Calculations on a substitutional Au dopant in diamond-cubic Ge [Fd3̄m] (at the measured lattice, charge +1, atom: Ge with 1 Au at 2.41 Å and 3 Ge at 2.44 Å, 2.4 Å from the defect) with r2SCAN ΔSCF (remark: such values missed their lab check; the ground state's spin is unsure; one k-point can split like atoms by about 0.3 eV; less sure, as charge may have moved towards the hole) yield a ΔBE(Ge 2p) vs. defect-free bulk of -0.46 eV and a final-state contribution to the Ge 2p core-level shift relative to the perfect crystal of -0.05 eV.

With LAK ΔSCF on r2SCAN geometries, we obtain for a Ga atom (neighbours O at 1.82, 1.85 and 1.86 Å; H at 1.56 Å; nearest metal Ga at 3.02 Å; 1.56 Å from the defect) at an O vacancy holding one H (charge +1; as H on metal; the missing O was bonded to 2 In and 2 Ga; nearest metals Ga at 1.9 Å, In at 2.3 Å, Ga at 2.4 Å, In at 2.5 Å and Ga at 3.4 Å) in a-InGaO (In:Ga = 3:1) (remark: not checked against measurements; a learned potential made the glass; the structure isn't a minimum in HSE06; includes a lasting rearrangement of the glass; without the cell's charged background, about 0.2 eV higher per unit of positive charge) a Ga 2p chemical shift in binding energy, referenced to the average of all Ga sites in the defect-free film of -0.11 eV.

With binary-encounter-Bethe (BEB) theory on G0W0 levels//ωB97X-D3(BJ), we obtain for gaseous As2 (name: diarsenic) (remark: not checked against measurements) a total electron-impact ionization cross section Q_ion(10 eV) of 0.167 Å², a total electron-impact ionization cross section Q_ion(12 eV) of 1.50 Å², a total electron-impact ionization cross section Q_ion(15 eV) of 3.24 Å², a total electron-impact ionization cross section Q_ion(20 eV) of 5.46 Å², a total electron-impact ionization cross section Q_ion(30 eV) of 7.86 Å² and a total electron-impact ionization cross section Q_ion(50 eV) of 8.86 Å².

With B3LYP-D4/C-PCM, we obtain for the first transition structure for hydrolytic Si–O bond scission aided by NH₃ in Si(OSiH₃)₃-OSiH₃ (a molecular model of SiO₂) in aqueous medium (3 further explicit waters, etchant at 1 mol/L, associative path; at this point: Si-O forms and H transfer) a r(Si–O_leaving) of 1.629 Å, a magnitude of the imaginary frequency ν‡ of 111 cm-1, an interatomic distance r(Si-O) for the developing bond of 2.223 Å and a bond angle between the attacking and departing groups of 81 degrees.

Calculations on an In atom (with a share of the trapped electrons; neighbours O at 2.18, 2.19, 2.20 and 2.46 Å; nearest metal Zn at 2.54 Å; 3.93 Å from the defect) at interstitial H (charge -1; as a hydroxyl; nearest metals Zn at 2.3 Å, Zn at 2.5 Å, In at 2.6 Å, In at 2.6 Å and In at 2.8 Å) in a-InZnO (In:Zn = 1:2) with r2SCAN (remark: not checked against measurements; a learned potential made the glass; it may ionize in a larger cell; metals trap two of the electrons, and in HSE06 such forms are almost never as stable as charge +1; includes a lasting rearrangement of the glass; without the cell's charged background, about 0.2 eV higher per unit of positive charge; with the core hole its sign may differ) yield an In 1s binding energy shift without final-state effects, relative to the In average in the defect-free film of 0.03 eV and an initial-state In 1s core-level binding energy shift relative to the same atom in the defect-free structure of -0.48 eV.

Calculations on Au at an W site in a-W₃₆Si₁₄N₅₀ (average over sites) with RPBE on r2SCAN geometries (remark: not checked against measurements; a learned potential made the glass; some hops differ from the host atom's; only 2 sites gave a value; sites were chosen for an easy hop of the host's atom) yield an energy gained on bringing a W vacancy from far away to a neighbouring site of 0.77 eV.

Calculations on La on Hf's site next to Si on Hf's site in monoclinic HfO2 [P21/c] (charge 0, spin 1/2, about C1 symmetry, nucleus: Hf with 7 O at 2.01 to 2.27 Å, 2.14 Å from the atom with the most spin) with r2SCAN on HSE06 geometries (remark: a lower, rearranged state exists) yield an integrated spin magnetization in the atom's Voronoi volume of -0.013 electrons.

With LAK on r2SCAN geometries, we obtain for an In atom (bonded to 5 O at 2.09 to 2.26 Å) in amorphous In-Ga-Zn oxide (In:Ga:Zn = 5:1:6) (defect-free, quenched sample 7) (remark: such values missed their lab check, which had only other elements; a learned potential made the glass; the sign means little, as η is near 1) a ¹¹⁵In quadrupolar coupling constant C_Q of 252 MHz.

Calculations on Zr-site Au in monoclinic ZrO₂ (charge -2, spin 1/2, about C1 symmetry, nucleus: Zr with 7 O at 2.00 to 2.28 Å, 3.67 Å from the atom with the most spin) with PBEsol on HSE06 geometries (remark: hardly checked against measurements for such a metal; the isotropic part lacks core polarization) yield an axial hyperfine parameter b of ⁹¹Zr (defined by A∥ = a + 2b) of -1.06 MHz.

Calculations on the reaction CH3* + H* → CH4(g) (recombinative desorption) at two bonded surface atoms (In-CH3 and P-H) on otherwise clean InP(111)A-2×2 (1.80 nm² supercell) with transition-state theory on RPBE//r2SCAN+rVV10 (remark: r2SCAN+rVV10 missed its lab check on barriers; a higher saddle may lie on the way) yield a log10[k(400 °C)/s⁻¹] of 0.7, a log10[k(550 °C)/s⁻¹] of 3.0 and a log10[k(700 °C)/s⁻¹] of 4.6.

Calculations on the band of the umbrella of CH3 bonded to C (4 modes per cell) at the reacting site after the step Si-H* + Ir(acac)3 → Si-Ir(acac)2* + Hacac on H-terminated Si(100)-(2×1) (one H per dimer atom) (1.2 nm² surface cell) with PBEsol (remark: not checked against measurements; the product may have lower forms) yield a per-cell infrared absorption intensity for light polarized normal to the surface of 1.5 km/mol.

With PBEsol, we obtain for a 3-atom Fe cluster on α-cristobalite SiO2(101) with 4.9 F per nm² (lowest form found, unreacted with the surface) (remark: the same calculation in r2SCAN+rVV10 missed its lab check; rests on an intact structure that is metastable against reacting with the surface; a cluster changed between flat and heaped in this method; the flat form isn't level) an Eb/n relative to isolated adatoms (positive = attractive) of 2.31 eV, a ΔE for detaching one adatom to infinite separation on the surface of 3.46 eV, an E/atom above the bulk metal of 3.25 eV and an average energy per atom needed to remove all atoms of the cluster from the surface to vacuum as free atoms of 2.40 eV.